Q: What does PBEsol on r2SCAN+rVV10 geometries give for the 180° domain wall on (010) in polar orthorhombic (Pca21) Hf0.929Si0.071O2 (with the tetragonal pattern reversed and the polar layers in register, which is locally Pbca, one random arrangement of 168 sites) (remark: not checked against measurements)?
A: The wall energy is 6 mJ/m².

Q: What does HSE06 on r2SCAN+rVV10 geometries give for a 180° domain wall on the (100) plane of Pca2_1 HfO₂ (with the tetragonal pattern kept and the polar layers shifted by half a cell) (remark: not checked against measurements)?
A: The wall energy is 385.6 mJ/m².

Task: estimate the HSE06 on r2SCAN+rVV10 geometries result for the 180° domain wall parallel to (21-30) in Al₀.₇₅₀Y₀.₂₅₀N (wurtzite, P6_3mc) (IDB* wall with one kink per 2.5 unit cells, moving by kink propagation, one random alloy configuration with 216 sites) (remark: not checked against measurements; a lower form on the path isn't counted).
Answer: wall energy 209 mJ/m²

Q: What does LDA on r2SCAN+rVV10 geometries give for a 180° domain wall on the (110) plane of Pca2_1 Hf₀.₅Zr₀.₅O₂ (with the tetragonal pattern reversed and the polar layers in register, cations ordered in planes that alternate along c) (remark: not checked against measurements)?
A: The wall energy is 158.2 mJ/m² and the barrier for the whole wall to move one step (with oxygen crossing the cation plane) is 50.6 mJ/m².

Task: estimate the LDA on r2SCAN+rVV10 geometries result for the 180° domain wall parallel to (11-20) in Ga₀.₈₇₅Sc₀.₁₂₅N (wurtzite, P6_3mc) (armchair-type inversion domain boundary, one disorder realization with 240 sites) (remark: not checked against measurements).
Answer: wall energy 340 mJ/m² and mean barrier for the wall to move one step, held flat 277 mJ/m²

Q: What does r2SCAN+rVV10 give for the 180° domain wall on (100) in polar orthorhombic (Pca21) ZrO2 (with the tetragonal pattern kept and the polar layers shifted by half a cell, at -2% biaxial strain across the polar axis) (remark: not checked against measurements; the cell's two walls may interact)?
A: The wall energy is 407.6 mJ/m², the barrier for the whole wall to move one step (with oxygen staying in its cation tetrahedron) is 5.3 mJ/m² and the field that removes the barrier for the whole wall to move at 0 K (with oxygen staying in its cation tetrahedron) is 0.59 MV/cm.

Q: What does r2SCAN on r2SCAN+rVV10 geometries give for the 180° domain wall parallel to (21-30) in Al₀.₈₇₀B₀.₁₃₀N (wurtzite, P6_3mc) (IDB* wall with one kink per 2.5 unit cells, moving by kink propagation, one random alloy configuration with 216 sites) (remark: not checked against measurements)?
A: The wall energy is 253 mJ/m².

Task: estimate the GGA-PBEsol result for the 180° domain wall parallel to (11-20) in CuI (wurtzite, P6_3mc) (armchair-type inversion domain boundary, (0001) biaxial strain -3%) (remark: not checked against measurements; a lower form on the path isn't counted).
Answer: wall energy -20.2 mJ/m²

Q: What does r2SCAN+rVV10 give for the 180° domain wall parallel to (11-20) in Al₀.₅₀₀Mg₀.₂₅₀Hf₀.₂₅₀N (wurtzite, P6_3mc) (armchair-type inversion domain boundary, one disorder realization with 240 sites) (remark: not checked against measurements)?
A: The wall energy is 209 mJ/m² and the mean barrier for the wall to move one step, held flat is 108 mJ/m².

Task: estimate the PBEsol on r2SCAN+rVV10 geometries result for the 180° domain wall parallel to (10-10) in Al₀.₈₃₃Gd₀.₁₆₇N (wurtzite, P6_3mc) (zigzag IDB* wall, 1 random configuration, cell size 216 sites) (remark: not checked against measurements).
Answer: wall energy 182 mJ/m² and mean barrier for the wall to move one step, held flat 460 mJ/m²

Task: estimate the HSE06 on r2SCAN+rVV10 geometries result for the 180° domain wall parallel to (11-20) in Al₀.₆₆₇Sc₀.₁₆₇Y₀.₁₆₇N (wurtzite, P6_3mc) (armchair-type inversion domain boundary, one disorder realization with 240 sites) (remark: not checked against measurements).
Answer: wall energy 184 mJ/m² and mean barrier for the wall to move one step, held flat 137 mJ/m²

Q: What does r2SCAN on r2SCAN+rVV10 geometries give for the 180° domain wall on (10-10) in wurtzite Ga0.833In0.167N (the zigzag inversion boundary IDB*, one random arrangement of 216 sites) (remark: not checked against measurements)?
A: The wall energy is 293 mJ/m² and the mean barrier for the wall to move one step, held flat is 549 mJ/m².

Q: What does PBEsol on r2SCAN+rVV10 geometries give for a 180° domain wall on the (010) plane of Pca2_1 Hf₀.₈₂₁Y₀.₀₈₉Nb₀.₀₈₉O₂ (tetragonal component switched, polar layers matched across the boundary, locally orthorhombic Pbca, one sample of random alloy disorder on 168 sites) (remark: not checked against measurements)?
A: The wall energy is -31 mJ/m² and the mean barrier for the wall to move one step, held flat (with oxygen crossing the cation plane) is 262 mJ/m².

Q: What does GGA-PBEsol give for the (11-20) 180° domain boundary of R3c LiTaO₃ (the Y wall) (remark: not checked against measurements)?
A: The wall energy is 68.8 mJ/m², the barrier for the whole wall to move one step is 21.6 mJ/m² and the change in polarization across the wall is 117.2 μC/cm².

Q: What does r2SCAN+rVV10 give for the 180° domain wall on (100) in tetragonal PbTiO3 (at +2% biaxial strain across the polar axis) (remark: not checked against measurements; the domains themselves are metastable; the cell's two walls may interact; a lower form on the path isn't counted)?
A: The wall energy is 107.1 mJ/m².

Task: estimate the r2SCAN+rVV10 result for the 180° domain wall on (31-40) in wurtzite AlN (an IDB* with a kink every 3½ cells, whose step moves those kinks, at +4% biaxial strain across the polar axis) (remark: not checked against measurements).
Answer: wall energy 230.7 mJ/m², barrier for the whole wall to move one step 94.4 mJ/m², field that removes the barrier for the whole wall to move at 0 K 20 MV/cm and change in polarization across the wall 232.2 μC/cm²

Q: What does r2SCAN+rVV10 give for the 180° domain wall on (010) in polar orthorhombic (Pca21) Zr0.929Si0.071O2 (with the tetragonal pattern reversed and the polar layers in register, which is locally Pbca, one random arrangement of 168 sites) (remark: not checked against measurements)?
A: The wall energy is 40 mJ/m².

Task: estimate the r2SCAN+rVV10 result for the 180° domain wall on the (100) plane in tetragonal PbTi₀.₅₀₀Hf₀.₅₀₀O₃ (single random configuration of 180 sites) (remark: not checked against measurements).
Answer: wall energy 95 mJ/m² and mean barrier for the wall to move one step, held flat 15 mJ/m²

Q: What does r2SCAN meta-GGA give for the 180° domain wall on the (100) plane in tetragonal KNbO₃ (under -3% biaxial strain in the plane normal to the polar axis) (remark: not checked against measurements)?
A: The wall energy is 54.4 mJ/m² and the change in polarization across the wall is 139.9 μC/cm².

Task: estimate the GGA-PBEsol result for the 180° domain wall on (21-30) in wurtzite ZnO (an IDB* with a kink every 2½ cells, whose step moves those kinks, at +2% biaxial strain across the polar axis) (remark: not checked against measurements).
Answer: wall energy 157.9 mJ/m², barrier for the whole wall to move one step 64.7 mJ/m² and change in polarization across the wall 153.9 μC/cm²

Q: What does HSE06 on r2SCAN+rVV10 geometries give for the 180° domain wall on (10-10) in wurtzite Ga0.750In0.250N (the zigzag inversion boundary IDB*, one random arrangement of 216 sites) (remark: not checked against measurements)?
A: The wall energy is 260 mJ/m² and the mean barrier for the wall to move one step, held flat is 517 mJ/m².

Task: estimate the PBEsol on r2SCAN+rVV10 geometries result for a 180° domain wall on the (010) plane of Pca2_1 Hf₀.₇₅₀Ti₀.₂₅₀O₂ (tetragonal distortion pattern preserved across the wall, polar layers aligned, single random configuration of 216 sites) (remark: not checked against measurements).
Answer: wall energy 359 mJ/m² and mean barrier for the wall to move one step, held flat (with oxygen staying in its cation tetrahedron) 201 mJ/m²

Q: What does GGA-PBEsol give for the 180° domain wall on (31-40) in wurtzite GaN (an IDB* with a kink every 3½ cells, whose step moves those kinks, at -1% biaxial strain across the polar axis) (remark: not checked against measurements)?
A: The wall energy is 377.2 mJ/m², the barrier for the whole wall to move one step is 160.0 mJ/m² and the change in polarization across the wall is 275.6 μC/cm².

Task: estimate the PBEsol on r2SCAN+rVV10 geometries result for a 180° domain wall on the (010) plane of Pca2_1 Hf₀.₆₂₅Zr₀.₃₇₅O₂ (tetragonal component switched, polar layers matched across the boundary, locally orthorhombic Pbca, one sample of random alloy disorder on 168 sites) (remark: not checked against measurements).
Answer: wall energy -24 mJ/m² and mean barrier for the wall to move one step, held flat (with oxygen crossing the cation plane) 241 mJ/m²